compound	case	method	remark	reaction energy (from the separated reactants to the adsorbed products) [eV]	reaction energy (from the separated reactants to the separated products) [eV]
TiN(111) with θ(O) = 1 at the next N sites and θ(H) = 1/3 on top of the O	reaction Ru(tmm)(CO)3 → Ru(tmm)(CO)2* + CO (Ru(tmm)(CO)3 = tricarbonyl(trimethylenemethane)ruthenium) at a full inhibitor layer of trimethoxy(propyl)silane (bound by Si(nPr)(OMe)3 + H* → SiC5H13O2* + CH4O; 1.8 per nm²), less one molecule per cell,, 1.62 nm² supercell	r²SCAN+rVV10	not checked against measurements; other bonds change too	0.24	0.50